First-principles data

Calculations on a sheet of GeSSe (on the lattice of PtSSe) with DFT-PBEsol (remark: doubtful) yield a valence band maximum below the vacuum level of 6.4 eV.
Calculations on a free-standing 2D crystal of Sb2STe2 with PW91 yield a valence band maximum below the vacuum level of 5.3 eV.
Calculations on a free-standing 2D crystal of W3S5Se with HSE06@PBE (remark: doubtful) yield a valence band maximum below the vacuum level of 5.7 eV.
Calculations on a free-standing 2D crystal of InTe (indium telluride) (ε_biax = -2% in plane) with DFT-PBE yield a valence band maximum below the vacuum level of 5.5 eV.
With HSE06@PBE, we obtain for a free-standing 2D crystal of MoO3 (molybdenum oxide) (ε_biax = +2% in plane) a valence band maximum below the vacuum level of 9.7 eV.
With DFT-PBEsol, we obtain for a free-standing 2D crystal of SnBi2Te4 (tin bismuth telluride) a valence band maximum below the vacuum level of 5.1 eV.
Calculations on a sheet of InGaSe2 with revTPSS (remark: doubtful) yield a valence band maximum below the vacuum level of 5.9 eV.
Calculations on a free-standing 2D crystal of ZrMo2O8 (zirconium molybdenum oxide) (in-plane uniaxial ε = +3.2%, ⊥ shortest lattice translation) with DFT-PBEsol yield a valence band maximum below the vacuum level of 8.8 eV.
Calculations on a free-standing 2D crystal of BiSbTe3 with DFT-HSE06 (remark: doubtful) yield a valence band maximum below the vacuum level of 5.4 eV.
With DFT-PBEsol, we obtain for a free-standing 2D crystal of InS (indium sulfide) a valence band maximum below the vacuum level of 6.4 eV.
With DFT-PBEsol, we obtain for a free-standing 2D crystal of PtSe2 (platinum selenide) a valence band maximum below the vacuum level of 5.7 eV.
With DFT-r2SCAN, we obtain for a free-standing 2D crystal of ZrTiSn2S8 (zirconium titanium tin sulfide) (ε_biax = +3% in plane) a valence band maximum below the vacuum level of 7.0 eV.